MgRh₆Pt (C2/m, #12) (under an applied pressure of 2.5 GPa) was studied in r2SCAN, where its a equals 8.522 Å, its unit-cell parameter b equals 3.841 Å, its unit-cell parameter c equals 7.683 Å, its mass per unit volume equals 12.40 g cm⁻³, its mean nearest-neighbor separation equals 2.682 Å and its shortest Rh–neighbor distance in the first coordination shell equals 2.666 Å.
LiNbIrAl (P-42m, #111) (ε_biax = +1.6% in the (100) plane) was studied in LDA, where its calculated VBM–CBM gap equals 0.00 eV.
Ti₃ZrS₈ (R-3m, #166) was studied in r²SCAN+D3(BJ) (remark: doubtful), where its unit-cell parameter c equals 17.69 Å.
SrRhO₆Cl (P312, #149) was studied in HSE06 (remark: doubtful: two programs disagree under PBEsol), where its E_form equals -0.67 eV atom⁻¹.